[PBE0-D3(BJ)//ωB97X-D3(BJ)] reactant complex of the gas-phase abstraction Ir(MeCp)(cod) + OH → Ir(cyclo[CH2CH2CHCHCH2CHCHCH])(MeCp) + H2O, doublet; cod: 1,5-cyclooctadiene (remark: not checked against measurements): enthalpy at 298 K relative to the separated reactants = -62.8 kJ/mol
[r²SCAN + Boltzmann transport with a constant mean free path] Os-Sn compound Os3Sn7 (space group Im-3m), structure optimized with r2SCAN (remark: this method missed its lab check): apparent carrier density from the size of the mean Hall coefficient at 295 K = 0.591 ×10²² cm⁻³, Hall mobility at 295 K per nm of mean free path = 4.45 cm²/(V s)